DFT results

When ZnEt2 adsorbed on bare NiSi(010), in the setting Pnma, whose b is the shortest axis (coverage 0.44 per nm², reacted: split into ZnC2H5 (on Ni and Si) and C2H5 (on Si), 1 Zn-C bond opened) is calculated with rev-vdW-DF2 (remark: not checked against measurements; the thin slab distorts; the surface is metastable, as it has a lower form; other products may be lower), the reactive adsorption energy from the gas (negative if exothermic) is -2.46 eV. We ran transition-state theory with Eckart tunneling on PW6B95-D3(BJ)//ωB97X-D3(BJ) on the abstraction HfI4(g) + H(g) → HfI3(g) + HI(g) (remark: not checked against measurements; a lower saddle may exist; part of the path wasn't followed, so the barrier may be higher; strong spin-orbit coupling is left out) and found that its log10 of the rate constant in cm³ molecule⁻¹ s⁻¹ (100 °C, high-pressure limit) is -16.0, its log10 of the rate constant in cm³ molecule⁻¹ s⁻¹ (200 °C, high-pressure limit) is -14.5, its log10 of the rate constant in cm³ molecule⁻¹ s⁻¹ (300 °C, high-pressure limit) is -13.6 and its log10 of the rate constant in cm³ molecule⁻¹ s⁻¹ (400 °C, high-pressure limit) is -12.9. When the reaction CCHCHCCHCC* → CHCHC* + CCHCC* on Ru(10-15) is calculated with r²SCAN+rVV10//rev-vdW-DF2 (remark: not checked against measurements), the reaction energy (each species adsorbed separately) is 0.07 eV. We ran HSE06 on wurtzite-type AlN with scandium substituted on 37.5% of the cation sites (cell and ions relaxed to zero stress, single Al30Sc18N48 SQS cell) and found that its static permittivity perpendicular to c (at fixed strain) is 9.37 and its static permittivity along c (at fixed strain) is 13.06. When a free pair of neutral niobium and rhenium atoms (lowest-energy electronic solution found) is calculated with scalar-relativistic r²SCAN, the highest occupied orbital energy (0.8 Å apart) is -3.07 eV, the highest occupied orbital energy (0.9 Å apart) is -3.35 eV, the highest occupied orbital energy (1 Å apart) is -3.44 eV, the highest occupied orbital energy (1.1 Å apart) is -3.46 eV, the highest occupied orbital energy (1.2 Å apart) is -3.49 eV and the highest occupied orbital energy (1.3 Å apart) is -3.56 eV. When NiPdGe (nickel palladium germanide) (space group P4/nmm) (structure optimized with r2SCAN) is calculated with HSE06, the product ρλ of resistivity and mean free path (constant mean free path, along a) is 24.4 ×10⁻¹⁶ Ω m², the product ρλ of resistivity and mean free path (constant mean free path, along c) is 29.9 ×10⁻¹⁶ Ω m² and the product ρλ of resistivity and mean free path (constant mean free path, from the conductivity's mean over directions) is 26.0 ×10⁻¹⁶ Ω m². When a Zn atom (neighbours O at 1.88, 2.04, 2.18 and 2.21 Å; H at 1.93 Å; nearest metal Ga at 2.85 Å; 1.93 Å from the defect) at an O vacancy holding one H (charge +1; as H on metal; the missing O was bonded to 2 In and 2 Zn; nearest metals Zn at 2.0 Å, In at 2.2 Å, In at 2.2 Å, Zn at 2.5 Å and Zn at 3.5 Å) in amorphous In-Ga-Zn oxide (In:Ga:Zn = 2:1:1) is calculated with r2SCAN (remark: not checked against measurements; a learned potential made the glass; without the cell's charged background, about 0.2 eV higher per unit of positive charge; with the core hole its sign may differ), the initial-state Zn 1s binding-energy shift (relative to its element's mean in the defect-free film) is 0.71 eV and the initial-state Zn 1s binding-energy shift (relative to the same atom without the defect) is 0.81 eV. When an Sn atom occupying an Ta site in amorphous Ta50Si20N30 (averaged over the different sites) is calculated with PBEsol on r²SCAN geometries (remark: not checked against measurements; a learned potential made the glass; some hops differ from the host atom's; sites were chosen for an easy hop of the host's atom), the binding energy to a neighbouring Ta vacancy (positive if they attract) is 0.71 eV. We ran PBEsol on (Ca, Ge)-codoped w-GaN with Ca on 8.33% and Ge on 8.33% of cation sites (cell and ions relaxed to zero stress, one Ga40Ca4Ge4N48 SQS cell, single ferroelectric domain) (remark: not checked against measurements) and found that its piezoelectric constant e33 is 0.78 C/m², its piezoelectric constant e31 is -0.40 C/m², its piezoelectric constant e15 is -0.32 C/m² and its piezoelectric constant e31,f of a clamped film is -0.64 C/m². We ran a collision-limit estimate on r²SCAN-D4//PBE0-D3(BJ) on the gas-phase reaction Ru(cod)(CO)3 → Ru(cod)(CO)2 + CO (cod: 1,5-cyclooctadiene) (remark: not checked against measurements) and found that its log10 of an upper bound on the high-pressure rate constant in s⁻¹ (200 °C) is 1.4, its log10 of an upper bound on the high-pressure rate constant in s⁻¹ (300 °C) is 4.3 and its log10 of an upper bound on the high-pressure rate constant in s⁻¹ (400 °C) is 6.3. When an O atom (bonded to 1 In and 2 Ga; 2.82 Å from the defect) at interstitial H (charge -1; as H on metal; nearest metals In at 1.9 Å, In at 1.9 Å, Ga at 2.7 Å, Ga at 2.8 Å and Ga at 3.3 Å) in amorphous In-Ga mixed oxide with a molar In-to-Ga ratio of 1:2 is calculated with HSE06 on r²SCAN geometries (remark: such values missed their lab check; a learned potential made the glass; usually not the lowest form at this charge), the quadrupole coupling C_Q of ¹⁷O is 5.85 MHz. When the Cl-As pair (Cl_i–As_Si) in silicon-I (charge 0, atom: Cl with 1 Si at 2.06 Å, part of the defect) is calculated with HSE06 ΔSCF on r²SCAN geometries (remark: such values missed their lab check, which had only other elements; one k-point can split like atoms by about 0.3 eV), the core-level Cl 2p binding-energy shift (relative to interstitial Cl at charge +1) is -1.62 eV. When the gas-phase dissociative electron attachment e⁻ + ZrCpH → ZrH + Cp⁻ is calculated with PBE0-D3(BJ)//ωB97X-D3(BJ) (remark: not checked against measurements; a ground state's spin is unsure), the thermochemical threshold energy at 0 K is 2.89 eV. When the gas-phase dissociative ionization e⁻ + ScCl2(OEt) → ScCl(OEt)⁺ + Cl + 2 e⁻ is calculated with CCSD(T)//ωB97X-D3(BJ) (remark: not checked against measurements), the thermochemical threshold energy at 0 K is 11.61 eV. We ran r²SCAN+SOC + Boltzmann transport with a constant mean free path on SrNiSi3 (strontium nickel silicide) (space group I4mm) (structure optimized with r2SCAN) (remark: the same calculation in r2SCAN missed its lab check) and found that its apparent carrier density from the size of the mean Hall coefficient at 295 K is 5.52 ×10²² cm⁻³ and its Hall mobility at 295 K per nm of mean free path is 0.737 cm²/(V s). We ran HSE06 + one-dimensional multiphonon theory on a substitutional Cu atom in diamond-cubic germanium (overall spin moment 1 μB when the defect charge is -2, 0 μB when it is -3) (remark: such values missed their lab check badly, and real capture can be far faster) and found that its direct multiphonon capture cross-section at 300 K (electron capture at charge -2) is 3e-18 cm², its direct multiphonon capture cross-section at 150 K (electron capture at charge -2) is 7e-19 cm², its direct multiphonon capture cross-section at 450 K (electron capture at charge -2) is 5.1e-18 cm², its direct multiphonon capture coefficient at 300 K (electron capture at charge -2) is 7.7e-11 cm³/s and its activation energy of the capture cross-section near 300 K (electron capture at charge -2) is 0.04 eV. We ran RPBE on aluminum (space group Fm-3m) (compression ∥ [111], all other σ_ij = 0) and found that its true compressive stress (at 0.8% compressive strain) is 0.70 GPa, its true compressive stress (at 2% compressive strain) is 1.80 GPa, its true compressive stress (at 4% compressive strain) is 3.75 GPa, its true compressive stress (at 6% compressive strain) is 5.90 GPa, its true compressive stress (at 8% compressive strain) is 8.22 GPa and its true compressive stress (at 10% compressive strain) is 10.3 GPa. We ran PBEsol ΔSCF on r²SCAN+rVV10 geometries on a C atom (bonded to O and 2 C, and to Ni of the surface) of intact adsorbed acetone on clean (110)-oriented NiAl surface (adsorbed at a surface density of 1.08 × 10¹⁴ per cm²) (remark: not checked against measurements) and found that its core-level C 1s binding-energy shift (relative to C bonded to O and 2 C in gaseous acetone, after adding the adsorbate-free surface's work function) is -3.85 eV. We ran r²SCAN ΔSCF on a W atom (bonded to 2 O at 2.18 to 2.35 Å and 7 W at 2.59 to 3.15 Å; 2.7 Å from the defect's centre; in the electrode's outer plane) at a W vacancy (in the electrode's outer plane) in a stack of monoclinic HfO2(010) between W(110) electrodes with 5.6 more O per nm² (remark: atoms' shifts narrowly missed their lab check; one small model of the interface) and found that its core-level W 4f binding-energy shift (relative to the same atom without the defect) is 0.39 eV. When the reaction CH3C* + O* → CH2C* + OH* on the Rh(111) surface is calculated with r²SCAN+rVV10//rev-vdW-DF2 (remark: not checked against measurements; the slab's lower magnetic state isn't used), the reaction energy (each species adsorbed separately) is 0.43 eV. We ran B3LYP-D4/C-PCM on the first transition state of Si-Ge bond breaking in the aqueous etching of SiGe by H3PO4 (modeled with the SiH2(GeH3)-GeH3 cluster) (3 further explicit waters, etchant at 1 mol/L, direct path with no adduct; at this point: Si-O forms and Si-Ge breaks) and found that its Si-Ge distance (bond to the leaving group) is 3.617 Å, its magnitude of the imaginary frequency is 116 cm-1, its Si-O distance (forming bond) is 1.718 Å and its angle between the forming bond and the bond to the leaving group is 171 degrees. We ran rev-vdW-DF2 on r²SCAN+rVV10 geometries on one Ga atom on suspended single-layer 1T-PtS2 with a closest-spaced pair of V_S, one per face (remark: not checked against measurements; the empty opening is metastable; a trap on the path costs more to leave; leaving the opening costs more) and found that its barrier to pass through the sheet from where it lands is 1.14 eV. When the gas-phase reaction InH2(OMe) → InH + MeOH is calculated with ωB97M-V//PBE0-D3(BJ) (remark: not checked against measurements), the reaction enthalpy at 298 K is 41.6 kJ/mol, the Gibbs energy of reaction at 298 K and 1 bar is 3 kJ/mol, the Gibbs energy of reaction at 500 K and 1 bar is -23 kJ/mol and the Gibbs energy of reaction at 700 K and 1 bar is -48 kJ/mol. When polar orthorhombic (Pca21) HfO2 with Ca on 3.12% of the cation sites and compensating vacancies on 1.56% of the O sites ((001) film at -2% biaxial strain, one quasi-random Hf31CaO63 cell, uniform polarization reversal through the tetragonal structure) is calculated with r²SCAN+rVV10, the mean travel of the anions relative to the cations is 0.560 Å and the effective charge of an anion over its travel is -2.02 e.